[AM05] Ba₃Hf₂MnO₉ (space group P3̄m1): highest spin moment of any atom = 2.608 μB
[HSE06 hybrid DFT] TaCo2 (space group Fd-3m): highest spin moment of any atom = 1.534 μB
[DFT (PBEsol)] YScCuS₂Te₂O₁₄ (space group P1): highest spin moment of any atom = 0.594 μB
[PBEsol+U] pyrochlore Sc₂Mn₂O₇: highest spin moment of any atom = 2.918 μB